First-principles data

r2SCAN+rVV10 predicts that polar orthorhombic ZrO2 (space group Pca2_1) with 6.25% of the cations replaced by In and 6.25% by Ta (stress-free, one quasi-random Zr28In2Ta2O64 cell) has a volume per cation of 33.80 Å3 and a d_polar, anion average, referenced to fluorite sites of 0.285 Å.
r2SCAN+rVV10 predicts that rock salt Al0.75Sc0.25N with Gd on 12.5% of the cation sites (stress-free, one quasi-random Al30Sc12Gd6N48 cell) has a volume per cation of 20.40 Å3.
r2SCAN+rVV10 gives dysprosium-doped wurtzite GaN (25% of cation sites) (stress-free, one quasi-random Ga36Dy12N48 cell, lowest unconstrained path found for polarization reversal in 48 formula units) (remark: 4f levels left out) a transition-state volume per cation of 26.17 Å3, a c/a ratio at the transition state of 1.604 and a theoretical electronic band gap (at the transition state) of 1.84 eV.
r2SCAN+rVV10 predicts that zincblende Al0.67Sc0.33N with 25% Ga cation substitution (stress-free, one quasi-random Al20Sc16Ga12N48 cell) has a volume per cation of 23.73 Å3.
r2SCAN+rVV10 predicts that vacancy-compensated Lu-doped Pca2₁ HfO2, Lu on 12.5% of cation sites and vacancies on 3.12% of O sites (stress-free, one quasi-random Hf28Lu4O62 cell, uniform polarization reversal through the tetragonal structure) (remark: the tetragonal structure is distorted) has a transition-state volume per cation of 33.57 Å3 and a theoretical electronic band gap (at the transition state) of 4.52 eV.
r2SCAN+rVV10 predicts that charge-compensated Ga-doped HfO2, space group Pbcn (No. 60), 18.8% cation-site doping, 4.69% of O sites vacant (stress-free, one quasi-random Hf26Ga6O61 cell) has a volume per cation of 35.44 Å3.
r2SCAN+rVV10 predicts that polar orthorhombic (Pca21) HfO2 with Ca on 6.25% of the cation sites and compensating vacancies on 3.12% of the O sites (stress-free, one quasi-random Hf30Ca2O62 cell) has a volume per cation of 33.46 Å3 and a d_polar, anion average, referenced to fluorite sites of 0.267 Å.
r2SCAN+rVV10 gives monoclinic P21/c Hf0.5Zr0.5O2 doped with 6.25% Ge on the cation sites (clamped to the polar phase's (111) plane at -1% biaxial strain, in its own lowest orientation, one quasi-random Hf15Zr15Ge2O64 cell) (remark: the monoclinic phase is strongly distorted) a volume per cation of 34.62 Å3 and a mean biaxial stress (tension positive) of 0.9 GPa.
r2SCAN+rVV10 gives La–Ga co-doped polar o-phase Hf0.5Zr0.5O2 (Pca2_1) with La on 6.25% and Ga on 6.25% of cation sites, compensated by vacancies on 3.12% of O sites (stress-free, one quasi-random Hf14Zr14La2Ga2O62 cell, lowest unconstrained path found for polarization reversal in 32 formula units) a transition-state volume per cation of 34.07 Å3 and a theoretical electronic band gap (at the transition state) of 4.05 eV.
r2SCAN+rVV10 predicts that vacancy-compensated Co-doped Pca2₁ ZrO2, Co on 6.25% of cation sites and vacancies on 3.12% of O sites (stress-free, one quasi-random Zr30Co2O62 cell, uniform polarization reversal through the tetragonal structure) has a transition-state volume per cation of 33.78 Å3 and a theoretical electronic band gap (at the transition state) of 2.19 eV.
r2SCAN+rVV10 gives Ti-doped layered hexagonal Al0.75Sc0.25N with charge-compensating cation vacancies (Ti on 12.5%, vacancies on 4.17% of cation sites), layers held flat (stress-free, one quasi-random Al28Sc12Ti6N48 cell) a volume per cation of 21.64 Å3 and a ratio of the c to the a lattice parameter of 1.251.
r2SCAN+rVV10 gives tetragonal P42/nmc HfO2 with Ga and Ta substituting 12.5% and 12.5% of the cations, respectively (stress-free, one quasi-random Hf24Ga4Ta4O64 cell) (remark: the tetragonal cell is distorted, and is tetragonal only on average) a volume per cation of 33.04 Å3.
r2SCAN+rVV10 gives sphalerite-structure Al0.67Sc0.33N:(Zn,Ti) with 4.17 at.% Zn and 4.17 at.% Ti relative to all cations (stress-free, one quasi-random Al28Sc16Ti2Zn2N48 cell) a volume per cation of 23.52 Å3.
r2SCAN+rVV10 gives vacancy-compensated Cr-doped Pca2₁ ZrO2, Cr on 6.25% of cation sites and vacancies on 1.56% of O sites (stress-free, one quasi-random Zr30Cr2O63 cell) a volume per cation of 33.66 Å3, a d_polar, anion average, referenced to fluorite sites of 0.261 Å and a spin-only net moment per cell, calculation started from ferromagnetic alignment of 6 μ_B.
r2SCAN+rVV10 gives polar orthorhombic (Pca21) ZrO2 with Zn on 3.12% of the cation sites and compensating vacancies on 1.56% of the O sites (stress-free, one quasi-random Zr31ZnO63 cell, lowest unconstrained path found for polarization reversal in 32 formula units) a transition-state volume per cation of 33.88 Å3 and a theoretical electronic band gap (at the transition state) of 4.27 eV.
r2SCAN+rVV10 predicts that titanium-doped Hf0.5Zr0.5O2 in the polar Pca2_1 phase, Ti on 25% of cation sites (stress-free, one quasi-random Hf12Zr12Ti8O64 cell, uniform polarization reversal through the tetragonal structure) (remark: the tetragonal structure is no minimum here, so the path may pass by others) has a transition-state volume per cation of 32.85 Å3 and a theoretical electronic band gap (at the transition state) of 3.31 eV.